PET-OMat-S+D3(BJ) (machine-learned potential) predicts that a 2D sheet of Sb<sub>2</sub>S<sub>3</sub> (antimony trisulfide) in No. 166 (2 layers) has a cleavage energy of 0.30 J/m^2.
PBE+D3(BJ) gives a 2D sheet of Mo1 S2 Te2 W1 in No. 6 (2 layers) a cleavage energy of 0.55 J/m^2.
PBE+D3(BJ) predicts that a 2D sheet of 3R-tantalum disulfide (2 layers) has a cleavage energy of 0.56 J/m^2.
PBE+D3(BJ) predicts that a 2D sheet of Mo1 Se1 Te1 in No. 164 (3 layers) has a cleavage energy of 0.61 J/m^2.